DFT results

Within optB86b-vdW on r²SCAN geometries, Au impurity in nickel disilicide (NiSi2) in Fm-3m (chemical-potential range limited by precipitation of the pure elements or by vacancies forming spontaneously, without other compounds as competing phases) (remark: the same calculation in r2SCAN missed its lab check) is found to have an equilibrium activation energy of diffusion by Si vacancies, from its most stable site (Ni-rich) of 1.52 eV and an equilibrium activation energy of diffusion by Si vacancies, from its most stable site (Si-rich) of 2.01 eV.

Ca impurity in moly disilicide (MoSi2) in I4/mmm (chemical-potential range limited by precipitation of the pure elements or by vacancies forming spontaneously, without other compounds as competing phases) was studied in DFT (r2SCAN) (remark: this method missed its lab check; may not be converged with the cell's size; this route is in doubt), where its equilibrium activation energy of diffusion by Si vacancies, from its most stable site (Mo-rich) equals 1.95 eV and its equilibrium activation energy of diffusion by Si vacancies, from its most stable site (Si-rich) equals 2.85 eV.